Within G0W0@r2SCAN + r2SCAN relaxation energies, the Se(O) defect in rutile stannic oxide (space group P4₂/mnm) (remark: an unsure finite-size correction; the host's gap may be too narrow; not converged with the cell's size; not checked against measurements) is found to have an E(4+/6+) - E_VBM of 0.63 eV. Within LAK on r2SCAN geometries, an O atom (bonded to 1 In and 3 Zn; 2.53 Å from the defect) at interstitial H (charge -1; as H on metal; nearest metals Zn at 1.7 Å, Zn at 1.7 Å, Zn at 1.8 Å, Zn at 2.8 Å and In at 3.2 Å) in a-In-Zn-O (cation ratio In:Zn = 1:2) (remark: such values missed their lab check; a learned potential made the glass; it may ionize in a larger cell; usually not the lowest form at this charge) is found to have a ¹⁷O quadrupolar coupling constant C_Q of 2.51 MHz. A Zn atom (with a share of the trapped electrons; neighbours O at 1.94, 2.02 and 2.26 Å; nearest metal Ga at 2.62 Å; 1.51 Å from the defect) at an O vacancy (charge 0; the missing O was bonded to 1 In, 1 Ga and 1 Zn; nearest metals Ga at 1.4 Å, Zn at 1.5 Å, In at 2.8 Å, Ga at 3.3 Å and Zn at 3.5 Å) in amorphous 1:1:4 indium-gallium-zinc oxide was studied in r²SCAN (remark: a learned potential made the glass), where its s-electron gain inside the atomic sphere vs. the same atom with no defect equals 0.05. Within rev-vdW-DF2, the elementary step CH₃CH* + * → CH₃C* + H* on Ni(111) (remark: not checked against measurements) is found to have a reaction energy relative to isolated adsorbed species, without coadsorbate interactions of -0.63 eV. H₂O* → OH* + H* on O-precovered Al/Ni-terminated NiAl(110) (10.7 O/nm²) (in-plane cell area 0.94 nm²) was studied in harmonic transition-state theory on r2SCAN+rVV10//rev-vdW-DF2 (remark: the same calculation in rev-vdW-DF2 missed its lab check on clean surfaces' barriers; the surface itself rearranges; an adsorbed state may be short-lived; the barrier may be too high, as the path starts above the reactants' lowest state), where its log10 of the site-normalized backward rate constant in s⁻¹ at unit coverages, 300 °C equals 1.0. Within r²SCAN, interstitial Cl in amorphous In-Ga-Zn oxide (In:Ga:Zn = 3:2:1) (at a site where it rests at charge -1 as a chloride ion, with Cl bonded to Ga at 2.41 Å, Zn at 2.63 Å, In at 2.68 Å, Fermi level at the conduction band minimum, against ½Cl2) (remark: a learned potential made the glass; not checked against measurements; one site in one model) is found to have an E_form, charge state -1 of -0.81 eV. V_O with added F near the a-Al₂O₃/a-In₃GaZn₂O₈ interface (z = 5.2 Å into amorphous Al₂O₃, with z = 0 at interface 1) was studied in r²SCAN (remark: one site in one model; a nearby site is lower; a lower state of another sort isn't counted; a lower structure may be missing; not checked against measurements), where its E_bind of F (isolated-atom reference, positive = stable against loss of the atom), EF at the amorphous In₃GaZn₂O₈ VBM equals 4.50 eV, its binding energy of F relative to a free F atom (positive if bound), Fermi level at midgap of amorphous In₃GaZn₂O₈ equals 5.09 eV and its energy released on binding a free F atom, with the Fermi level at the conduction-band minimum of amorphous In₃GaZn₂O₈ equals 5.68 eV. an unsupported 8-cation-layer Hf₀.₅Zr₀.₅O₂ (112) slab cleaved from the tetragonal P42/nmc phase (indexing cell: 3.6 × 3.6 × 5.2 Å, cation order: alternating Hf/Zr planes, surface cell: 2×1, adsorbates: none) was studied in r2SCAN+rVV10 (remark: the same calculation in HSE06 missed its lab check; it may have no barrier to the lower form; only metastable; the k-mesh can miss a band edge), where its ionization energy (IE) from the bulk VBM to the mean vacuum level of the two faces equals 7.18 eV. Within rev-vdW-DF2//r2SCAN+rVV10, the etch step *Sr + *OH + HF(g) + H2O(g) → *Sr-F + H2O(g) + H2O(g) (HF turning OH into H2O, with H2O as the proton's relay, with its F going to Sr) on hydroxylated tetragonal SrTiO3(001), SrO-ended, with 3.3 OH that bridge two Sr and 3.3 lattice OH per nm² (surface area of 1.21 nm² per cell) (remark: not checked against measurements; a higher saddle may lie on the way; the saddle covers only a later part of the step; the saddle may be that of another motion; the surface is metastable, as it has a lower form) is found to have an ETS − EIS of 0.05 eV, a TS energy relative to separated reactants of -2.20 eV and an overall barrier including desorption (largest rise from any state to a later one) of 1.49 eV. Within RPBE on rescaled rev-vdW-DF2 geometries, inward migration of atomic hydrogen at the (0001) surface of ruthenium (1.7 H atoms per nm², from the lowest-energy adsorption site to the lowest-energy subsurface site at depth ≤ 2.15 Å) is found to have an overall barrier height excluding zero-point energy of 1.02 eV. Within DD-RSH-CAM, the P(Mo) defect in 2H-molybdenum diselenide (remark: a charge may not be stable; this method missed its lab check on levels) is found to have a zero-phonon transition energy for electron capture by the q = 0 defect of 0.91 eV, a Franck-Condon shift dFC for capture of an electron by a center of charge 0 of 0.05 eV, an emission peak energy for radiative electron capture in charge state 0 of 0.86 eV and an emission FWHM at room temperature for electron capture in charge state 0 of 0.12 eV. Within HSE06-D3(BJ)//r2SCAN+rVV10, the etch step *NH + HBr(g) → Br (on 1 Si) + *NH-H (HBr splitting its H-Br bond; once the site has reacted with 1 HBr) on clean β-Si₃N₄(101̄0) surface (simulation cell of 1.32 nm²) (remark: not checked against measurements; other bonds change too) is found to have a reaction energy from separated reactants to product of -4.18 eV.